Calculated properties

| Formula | Space group | Case | Method | Energy of formation [eV] |
|---|---|---|---|---|
| diamond-cubic Ge | Fd-3m | neutral H interstitial, 54-atom cell, from the pure elements | PET-OMAD-S (machine-learned potential) | 1.11 |